Calculated properties

Crystal	Space group	Case	Theory	Remark	Result
rhombohedral BaTiO3	-	Se replacing O	r²SCAN	-	nearest-neighbour Se–O distance, charge state +4 1.79 angstrom; Δr(Se) from the lattice site, q = +4 0.96 angstrom; nearest-neighbour Se–O distance, charge state +2 1.89 angstrom; Δr(Se) from the lattice site, q = +2 0.25 angstrom; nearest-neighbour Se–Ti distance, charge state 0 2.33 angstrom; Δr(Se) from the lattice site, q = 0 0.08 angstrom
gaseous Co(SiClF2)(tmeda)Cl	-	tmeda: tetramethylethylenediamine	PBE0-D3(BJ)//ωB97X-D3(BJ)	-	energy of the doublet relative to the quartet 51.5 kJ/mol
amorphous indium-gallium oxide (1:5 In:Ga)	-	O atom (neighbours Ga at 1.81 Å (which has 4 O), In at 2.15 Å (6 O), In at 2.15 Å (6 O)), defect-free, quenched sample 5, 1 eV broadening, energy scale calibrated to ZnO's measured peak	r2SCAN with a full core hole	such values missed their lab check; a learned potential made the glass	E_onset (O K-edge, σ = 0.25 Mb) 532.28 eV; E_centroid (O K-edge XAS, 528–548 eV) 538.33 eV; energy of the 1st of 3 peaks in the oxygen K-edge X-ray absorption spectrum 533.6 eV; energy of the 2nd of 3 maxima in the oxygen K-edge X-ray absorption spectrum 535.5 eV; position of the 3rd of 3 oxygen K-edge X-ray absorption peaks 539.7 eV
Zn4SeS3	P-43m	interstitial W, an ordered alloy	HSE	a lower state may be missing; spin-orbit coupling matters here, and is left out; less sure for a partly filled d or f shell; a charge may not be stable; the host's gap may be too narrow; this method missed its lab check	transition level ε(0/+) measured from the VBM 2.72 eV; transition level ε(0/+) measured down from the CBM 0.31 eV; transition level ε(-/0) measured from the VBM 2.74 eV; transition level ε(-/0) measured down from the CBM 0.29 eV
elementary step RhCl(CO)2* + Al* → Rh(CO)2* + AlCl* on Rh(100)	-	-	rev-vdW-DF2	this method missed its lab check	E_a relative to separately adsorbed reactants 0.16 eV
baddeleyite (ZrO2)	-	S replacing O, charge +1, spin 1/2, on the O site with 3 Zr at a mean 2.09 Å, about C1 symmetry, nucleus: Zr with 6 O at 2.07 to 2.20 Å and 1 S at 2.47 Å, 2.47 Å from the atom with the most spin	r2SCAN on HSE06 geometries	this charge is never the stable one	⁹¹Zr quadrupole coupling constant C_Q 26.3 MHz; site spin magnetisation (Voronoi-cell integration) -0.003 electrons
InGaZnO4 quenched into the amorphous state at 270 K ps⁻¹	-	O atom (neighbours Ga at 1.84 Å (which has 4 O), Zn at 1.86 Å (4 O), Zn at 1.94 Å (4 O); 2.43 Å from the defect) at an O vacancy with one H 2.1 Å away (charge -1; as H on metal; the missing O was bonded to 1 Ga and 3 Zn; the metals nearest to the vacant site are Ga at 1.7 Å, Zn at 1.8 Å, Zn at 2.0 Å, Zn at 2.6 Å and Zn at 2.7 Å)	r²SCAN	such values missed their lab check; a learned potential made the glass; it may ionize in a larger cell; metals trap two of the electrons, and in HSE06 such forms are almost never as stable as charge +1; includes a lasting rearrangement of the glass	electric quadrupole coupling constant C_Q of the O-17 nucleus 5.04 MHz; electric-field-gradient (EFG) asymmetry η 0.46
bixbyite In2O3	-	Se replacing O, net spin 1 μB at charge +5 and 0 μB at charge +4	HISS	it has rearranged away from the named sites; one charge is never the lowest (negative U); an unsure charge correction; the host also self-traps holes; such barriers missed their lab check, and real ones can be far lower	classical hole trapping barrier from configuration-coordinate potential energy curves, defect charge +4 before capture 0.07 eV; Marcus-theory energy barrier to hole capture, initial charge +4 0.07 eV
reaction Zr(CH3O)(MeCp)2(CH3)* → Zr(cyclo[C(CH2)CHCHCHCH])(CH3O)(MeCp)(CH3)* + H* on Si-terminated ZrSi2(021) (axes c < a < b)	-	-	RPBE//rev-vdW-DF2	-	activation energy from the adsorbed reactant 1.73 eV; transition-state energy relative to the gas-phase reactant 1.78 eV
perovskite SrHfO3 with 1 Zn for Hf and 2 La for Sr in 8 formula units	-	lowest arrangement found, stress-free, space group P1	r2SCAN+rVV10	not checked against measurements	oxygen character of the valence-band-edge states 0.72; zinc character of the valence-band-edge states 0.23; Hf weight at the conduction band minimum (CBM) 0.69; La weight at the conduction band minimum (CBM) 0.19; O weight at the conduction band minimum (CBM) 0.06; Sr weight at the conduction band minimum (CBM) 0.05
Zn-site Sn near the a-Al2O3/a-InGaZn4O7 interface	-	2.7 Å into the amorphous InGaZn4O7 from interface 2, at a site bonded to 4 O	r²SCAN	one site in one model; shallow levels aren't counted	equilibrium charge state over the entire bandgap of amorphous InGaZn4O7 2 e
CH3OH* → CH3O* + H*, Ru(0001), 3.1 Me-amd nm⁻² precoverage	-	1.59 nm² cell, Me-amd: N,N'-dimethylacetamidinate	harmonic transition-state theory on rev-vdW-DF2	this method missed its lab check on clean surfaces' barriers	log10(k_f/s⁻¹) at 200 °C 5.4; log10(k_f/s⁻¹) at 300 °C 6.3; log10(k_f/s⁻¹) at 400 °C 7.0; log10 k_b (s⁻¹ per site, unit coverages) at 300 °C 4.1; log10 of the reactive uptake coefficient at 300 °C, excluding site blocking by the layer -6.7
amorphous indium-zinc oxide (2:1 In:Zn)	-	Zn atom (bonded to 4 O; 3.48 Å from the defect) at an O vacancy (charge +2; the missing O was bonded to 4 In; nearest metals In at 2.4 Å, In at 2.5 Å, In at 2.5 Å, In at 2.7 Å and Zn at 3.5 Å)	HSE06 on r2SCAN geometries	such values missed their lab check; a learned potential made the glass	⁶⁷Zn NQCC (C_Q) 29.4 MHz
B/Ir(100)	-	1.7 B atoms/nm², most stable site	RPBE on rescaled rev-vdW-DF2 geometries	the same calculation in rev-vdW-DF2 missed its lab check on pure metals; the real surface reconstructs, unlike this one	binding energy of B to the surface with respect to gaseous BH3 minus 3/2 H2 (negative when exothermic) -2.22 eV
WC-type TaN with Cl substituted on N sites at the (11-21) twin boundary	-	substituting on the most compressed N site, one solute atom per 0.66 nm²	r²SCAN	not checked against measurements	E_seg relative to a substitutional site in bulk TaN (negative if bound) -0.01 eV
Ni-Al compound Ni2Al3	P-3m1	Cr replacing Al, the lowest of the inequivalent sites, rich limits set by the pure elements or spontaneous vacancies, ignoring other compounds	r²SCAN	not checked against measurements	defect formation energy of dissolved Cr, Ni-rich chemical potentials, bulk Cr reference 0.81 eV; defect formation energy of dissolved Cr, Al-rich chemical potentials, bulk Cr reference 1.88 eV
(101) surface of α-cristobalite SiO2 with 4.9 Q³ silanols/nm²	-	band of the O-H stretch of weakly hydrogen-bonded OH bonded to Si (2 modes per cell) at the reacting site before the step O-HfCl3* + N2H4 → O-HfCl2(NHNH2)* + HCl (earlier: HfCl4 binds at O-H and loses Cl as HCl), 1.6 nm² cell	GGA-PBEsol	such values missed their lab check in r2SCAN+rVV10	ω_harm (intensity-weighted mean) 3598 cm^-1
amorphous indium-gallium oxide (2:1 In:Ga)	-	In atom (neighbours O at 2.09, 2.17, 2.18, 2.22 and 2.23 Å; H at 1.94 Å; nearest metal Ga at 3.09 Å; 1.94 Å from the defect) at an O vacancy holding two H (charge +2; as one H on metal and a hydroxyl; the missing O was bonded to 4 In; nearest metals In at 2.1 Å, In at 2.2 Å, In at 2.5 Å, In at 2.6 Å and Ga at 3.6 Å)	LAK on r2SCAN geometries	such values missed their lab check, which had only other elements; a learned potential made the glass	¹¹⁵In nuclear quadrupole coupling constant (C_Q) 82 MHz; electric-field-gradient (EFG) asymmetry η 0.64
fluorinated monoclinic HfO2(-111), with 18.3 F per nm²	-	C atom (bonded to 3 H and C) of intact adsorbed BuSH, coverage 0.76 per nm²	r2SCAN+rVV10	the surface is metastable, as it has a lower form; a bond of the surface opens	r(C-H) 1.09 angstrom; bond length d(C-C) 1.52 angstrom; vertical offset Δz from the highest non-H atom of the pre-adsorption surface 2.4 angstrom
TiN (titanium nitride)	Fm-3m	Ir replacing Ti	PBEsol on r2SCAN geometries	not checked against measurements	solution energy of Ir relative to bulk Ir and bulk Ti 6.64 eV
reaction Al(CH3CH(CH2)CH3)3Cl* → Al(CH3CH(CH2)CH3)3* + Cl* on Al/Cu-terminated θ-CuAl2(101)	-	-	optB88-vdW//rev-vdW-DF2	this method puts whole depositions too far uphill	reaction energy E_rxn, non-interacting separate adsorbates -0.15 eV
Ni segregant at the coincidence interface between Rh(111) and β-Si3N4(0001)	-	one solute atom per 1.56 nm², matched at 25:3 surface cells, rotated by 30°, Si3N4 strained by 2% and 2%	GGA-PBEsol	the same calculation in r2SCAN missed its lab check; an idealized interface, with no sites tried inside the Si3N4; the fracture surfaces are metastable; includes a transfer of charge that parted faces wouldn't have	ΔW_sep per solute atom (Rice-Wang), solute on the Si3N4 fracture surface, negative for embrittlement 0.89 eV
SiO2/Si(001) stack under +1.5% biaxial strain (tensile)	-	Si atom (bonded to 3 Si at 2.36 to 2.40 Å; 2.1 Å from the defect's centre; 3.4 Å into the Si from the interface) at a Si vacancy (charge 0; 2.1 Å into the Si from the interface) in a stack	PBEsol ΔSCF on HSE06 geometries	atoms' shifts narrowly missed their lab check; one small model of the interface; atoms move off their sites; the frozen core made Si's shifts 12% too large in test molecules	ΔE_B(Si 2p) relative to the same atom in the defect-free system -0.38 eV; Si 2p core-level shift in the initial-state approximation, with respect to the same atom in the absence of the defect -0.29 eV; screening part of the defect-induced Si 2p core-level shift (same atom, with vs. without the defect) -0.09 eV
amorphous multicomponent oxide with In, Ga and Zn cations in a mole ratio of 2:1:1	-	O atom (neighbours Ga at 1.83 Å (which has 4 O), In at 2.13 Å (5 O), In at 2.16 Å (5 O)), defect-free, quenched sample 7, 1 eV broadening, energy scale calibrated to ZnO's measured peak	LAK with a full core hole on r2SCAN geometries	such values missed their lab check; a learned potential made the glass	E_onset (O K-edge, σ = 0.25 Mb) 531.89 eV; E_centroid (O K-edge XAS, 528–548 eV) 538.45 eV; energy of the 1st of 4 peaks in the oxygen K-edge X-ray absorption spectrum 533.6 eV; energy of the 2nd of 4 maxima in the oxygen K-edge X-ray absorption spectrum 535.9 eV; position of the 3rd of 4 oxygen K-edge X-ray absorption peaks 537.8 eV; photon energy of the 4th of 4 absorption maxima at the oxygen K edge 545.5 eV